Calculated properties

Cu2O(100) with 5.6 bridging OH per nm² (a model of copper's native oxide), carrying the product of O-H* + Ru(EtCp)(dmpd) → O-Ru(EtCp)* + Hdmpd, H2 adsorbed, supercell area of 1.43 nm²
functional: r2SCAN+rVV10
remark: not checked against measurements; the precursor's own reaction is doubtful
E<sub>ads</sub> of the molecule (negative = bound): -0.09 eV

amorphous Si<sub>3</sub>N<sub>4</sub> surface with 4.3 NH<sub>2</sub> nm⁻² and 4.3 NH nm⁻², bis(acetylacetonato)dicarbonylruthenium adsorbed, supercell area of 2.33 nm²
functional: rev-vdW-DF2//r2SCAN+rVV10
remark: not checked against measurements; one patch of a glass that a learned potential made; the slab has a lower form
E<sub>ads</sub> of the molecule (negative = bound): -0.86 eV

a-HfO<sub>2</sub> slab with 6.7 surface OH per nm², tris(cyclopentadienyl)lanthanum adsorbed on a full inhibitor layer of aniline (bound by aniline + OH* → C6H6N* + H2O; 4.2 per nm²), less one molecule per cell,, supercell area of 1.19 nm²
functional: rev-vdW-DF2//r2SCAN+rVV10
remark: not checked against measurements; one patch of a glass that a learned potential made
E<sub>ads</sub> of the molecule (negative = bound): -0.94 eV

methyl-terminated amorphous SiO<sub>2</sub> with residual OH (2.8 Si-CH<sub>3</sub> and 1.4 OH per nm²), a model of SiOCH, bis(N,N'-diisopropylacetamidinato)manganese adsorbed, supercell area of 1.45 nm²
functional: optB88-vdW//r2SCAN+rVV10
remark: not checked against measurements; one patch of a glass that a learned potential made; the slab may have a lower form
E<sub>ads</sub> of the molecule (negative = bound): -1.45 eV

clean (110) facet of W, dimethylbis(methylcyclopentadienyl)hafnium adsorbed on a full inhibitor layer of acetic acid (bound by AcOH → C2H3O2* + ½ H2; 7.4 per nm²), supercell area of 1.48 nm²
functional: optB88-vdW//r2SCAN+rVV10
remark: not checked against measurements; its electronic state is in doubt
E<sub>ads</sub> of the molecule (negative = bound): -0.62 eV

bare TiN(100) slab, H2 adsorbed on a full inhibitor layer of methanesulfonic acid (bound by MeSO3H → CH3SO3* + ½ H2; 5.6 per nm²), supercell area of 1.78 nm²
functional: optB88-vdW//r2SCAN+rVV10
remark: r2SCAN+rVV10 missed its lab check on layers' densities and losses
E<sub>ads</sub> of the molecule (negative = bound): -0.08 eV

ZnO(0001) (wurtzite, hydroxylated, bridging OH 5.6/nm²), HfCl4 adsorbed on a full inhibitor layer of butanethiol (bound by BuSH + OH* → C4H9S* + H2O; 5.5 per nm²), less one molecule per cell,, supercell area of 1.44 nm²
functional: rev-vdW-DF2//r2SCAN+rVV10
remark: not checked against measurements; includes a rearrangement of the surface; the polar slab has an unscreened field
E<sub>ads</sub> of the molecule (negative = bound): -0.36 eV

bare Cu(111), bis(cyclopentadienyl)dimethylhafnium adsorbed on a full inhibitor layer of 3-hexyne (bound by hexyne → C6H9* + ½ H2; 2.7 per nm²), less one molecule per cell,, 1.48 nm² cell
functional: rev-vdW-DF2//r2SCAN+rVV10
remark: not checked against measurements
E<sub>ads</sub> of the molecule (negative = bound): -0.86 eV